First-principles data

We ran r2SCAN on r2SCAN+rVV10 geometries on a surface Hf atom (bonded to 5 O and N, and to O of the adsorbate; 1.2 Å below the adsorbate-free surface's top heavy atom; one of 2 alike) beside reacted acetylacetone (enol) (split into C5H7O2 (on Hf) and H (on N)) on amine-functionalized monoclinic HfO2(001) bearing 3.8 bridging NH2 and 3.8 bridging OH groups per square nanometer (coverage 0.95 per nm²) (remark: the surface is metastable, as it has a lower form; other products may be lower) and found that its Bader charge of Hf (ground state) is 2.63 e, its Bader charge of Hf (with the core hole, counting its charge) is 2.78 e and its range of the initial-state Hf 4f7/2 shifts over the like atoms (highest less lowest) is 0.22 eV.